Computed values

Within r2SCAN meta-GGA, the (01-12) surface of CoCu3Be8 (R3m) is found to have a surface energy of 2.43 J/m2.

a (001)-oriented MoSn$_{15}$Ge$_{16}$Si$_{32}$ surface (P$\bar{4}$) was studied in r2SCAN meta-GGA (remark: may be polar), where its surface energy equals 1.00 J/m2.

a (111)-oriented Sr$_3$Ta$_2$O$_8$ surface (C2/c) was studied in r2SCAN meta-GGA, where its surface energy equals 0.66 J/m2.

a (001)-oriented ZrTi$_4$N$_5$ surface (I4/m) was studied in r2SCAN meta-GGA, where its surface energy equals 1.43 J/m2.